FeNbI6 [No. 2] by r2SCAN+U => E_form -0.44 eV/atom